Calculated properties

compound, case, functional, remark, result
amorphous InGaZnO4 of low density (5.53 g/cm³), "H atom (neighbours Zn at 1.64 Å (which has 2 O), In at 2.01 Å (4 O); nearest O at 2.74 and 2.80 Å) at an O vacancy holding one H (charge 0; as H on metal; the missing O was bonded to 1 In and 2 Zn; nearest metals Zn at 1.5 Å, Zn at 2.2 Å, In at 2.3 Å, Ga at 3.0 Å and Zn at 3.4 Å)", DFT-r2SCAN, a learned potential made the glass; it may ionize in a larger cell; this form is never the stable one in HSE06, s-orbital spin population in the atom's PAW sphere 0.037 electrons
amorphous Ga-Zn oxide (Ga:Zn = 5:1), "O atom (neighbours Ga at 1.80 Å (which has 3 O), Ga at 1.82 Å (4 O); 3.53 Å from the defect) at an O vacancy holding one H (charge 0; as H on metal; the missing O was bonded to 3 Ga; nearest metals Ga at 1.8 Å, Ga at 1.9 Å, Ga at 2.5 Å, Ga at 3.0 Å and Zn at 3.0 Å)", HSE06 on r2SCAN geometries, a learned potential made the glass; this form is never the stable one in HSE06, s-orbital spin population in the atom's PAW sphere 0.005 electrons; p-orbital spin population in the atom's PAW sphere 0.146 electrons